hexagonal Ba3B2Ti3O12 [P-62m, No. 189], biaxially strained by +1.6% in the (0001) plane, cell otherwise fixed
functional: r²SCAN
average nearest-neighbour interatomic distance: 1.822 Å
d_min(Ba–first shell): 2.762 Å
maximum distance from Ba to its first-shell neighbors: 3.316 Å

rhombohedral CoNiGeSi3 [R3m, No. 160], +1.6% strain along [0001], no Poisson relaxation
functional: r²SCAN
average nearest-neighbour interatomic distance: 2.318 Å
d_min(Ni–first shell): 2.356 Å
maximum distance from Ni to its first-shell neighbors: 2.520 Å

A15 V3Ir [Pm-3n, No. 223], shear strain of +2.25% between the [001] and [110] directions
functional: r²SCAN
average nearest-neighbour interatomic distance: 2.444 Å
d_min(Ir–first shell): 2.642 Å
maximum distance from Ir to its first-shell neighbors: 2.675 Å

trigonal Ta2CO [P3m1, No. 156], constrained to the Ta2CN lattice
functional: r²SCAN
average nearest-neighbour interatomic distance: 1.992 Å
⟨d⟩ from the O site to its 4 NNs: 2.180 Å

trigonal Al3BN2As2 [P3m1, No. 156], constrained to the Al3BN2P2 lattice
functional: r²SCAN
average nearest-neighbour interatomic distance: 1.887 Å
average distance from the As site to its first coordination shell: 2.192 Å

tetragonal intermetallic LuAu4 [I4/mmm, No. 139], constrained to the LaAu4 lattice
functional: PBEsol
average nearest-neighbour interatomic distance: 2.775 Å
⟨d⟩ from the Lu site to its 8 NNs: 3.102 Å

CaMnSe2O8 [C2/m], on the lattice of CaMnS2O8
functional: HSE06
average nearest-neighbour interatomic distance: 1.723 Å
⟨d⟩ from the Se site to its 4 NNs: 1.627 Å

2H delafossite YCuO2, biaxially strained by +1.6% in the (10-10) plane, cell otherwise fixed
functional: r²SCAN
average nearest-neighbour interatomic distance: 1.954 Å
d_min(Y–first shell): 2.297 Å
maximum distance from Y to its first-shell neighbors: 2.312 Å

orthorhombic intermetallic CuAg [Pmmn, No. 59], constrained to the AuAg lattice
functional: PBEsol
average nearest-neighbour interatomic distance: 2.769 Å
⟨d⟩ from the Cu site to its 12 NNs: 2.866 Å

Zr3SiSe [Cmcm], +2.4% biaxial strain in the (001) plane, other dimensions held
functional: r²SCAN
average nearest-neighbour interatomic distance: 2.682 Å
d_min(Zr–first shell): 2.560 Å
maximum distance from Zr to its first-shell neighbors: 2.846 Å

GeSi7C8 [P-4m2], on the lattice of SnSi7C8
functional: r²SCAN
average nearest-neighbour interatomic distance: 1.919 Å
⟨d⟩ from the Ge site to its 4 NNs: 1.979 Å

hexagonal rubidium aluminum silicide (RbAlSi) [P-6m2, No. 187], constrained to the CsAlSi lattice
functional: r²SCAN
average nearest-neighbour interatomic distance: 2.963 Å
⟨d⟩ from the Rb site to its 18 NNs: 4.069 Å

cubic intermetallic CaHgNi4 [F-43m, No. 216]
functional: r²SCAN
remark: doubtful: the cells may be in different spin or electronic states, so their differences needn't come from the stated change
average nearest-neighbour interatomic distance: 2.602 Å
cell length a: 6.983 Å
⟨d⟩ from the Hg site to its 16 NNs: 2.926 Å

tetragonal Be2Mg2SeTe3 [P-4m2, No. 115], constrained to the Be2Mg2STe3 lattice
functional: HSE06
average nearest-neighbour interatomic distance: 2.498 Å
⟨d⟩ from the Se site to its 4 NNs: 2.334 Å

HfIr3 [Pm-3m], +0.75% shear strain between [001] and [110]
functional: r²SCAN
average nearest-neighbour interatomic distance: 2.780 Å
d_min(Hf–first shell): 2.780 Å
maximum distance from Hf to its first-shell neighbors: 2.795 Å

CuAgMnSnSe4 [I-4], on the lattice of CuAgHgSnSe4
functional: r²SCAN
average nearest-neighbour interatomic distance: 2.510 Å
⟨d⟩ from the Mn site to its 4 NNs: 2.599 Å

trigonal arsenic sulfoiodide (AsSI) [P3m1, No. 156], constrained to the SbSI lattice
functional: HSE06+D3
average nearest-neighbour interatomic distance: 2.717 Å
⟨d⟩ from the As site to its 3 NNs: 2.576 Å

ScCdNi4 [F-43m], +2% uniaxial strain along [001], other dimensions held
functional: r²SCAN
average nearest-neighbour interatomic distance: 2.542 Å
d_min(Ni–first shell): 2.399 Å
maximum distance from Ni to its first-shell neighbors: 2.442 Å

trigonal Sn4Si3C [P3m1, No. 156], biaxially strained by +2.25% in the (0001) plane, cell otherwise fixed
functional: r²SCAN
average nearest-neighbour interatomic distance: 2.425 Å
d_min(C–first shell): 2.227 Å
maximum distance from C to its first-shell neighbors: 2.483 Å

monoclinic tungsten aluminum oxide (WAlO4) [C2/m, No. 12], biaxially strained by +1% in the (010) plane, cell otherwise fixed
functional: HSE06
average nearest-neighbour interatomic distance: 1.916 Å
d_min(W–first shell): 1.914 Å
maximum distance from W to its first-shell neighbors: 2.025 Å

rhombohedral B7NP6 [R3, No. 146], constrained to the B7NAs6 lattice
functional: r²SCAN
average nearest-neighbour interatomic distance: 1.907 Å
⟨d⟩ from the P site to its 4 NNs: 2.052 Å

TiAgNiAl [F-43m], on the lattice of TiRhNiAl
functional: r²SCAN
average nearest-neighbour interatomic distance: 2.590 Å
⟨d⟩ from the Ag site to its 8 NNs: 2.590 Å

ZnTe [F-43m], +4.5% shear strain between [001] and [110]
functional: r²SCAN
average nearest-neighbour interatomic distance: 2.628 Å
d_min(Zn–first shell): 2.628 Å
maximum distance from Zn to its first-shell neighbors: 2.669 Å

tetragonal calcium silver gallium sulfide (CaAg2GaS4) [I-42m, No. 121], constrained to the SrAg2GaS4 lattice
functional: r²SCAN
average nearest-neighbour interatomic distance: 2.440 Å
⟨d⟩ from the Ca site to its 8 NNs: 3.143 Å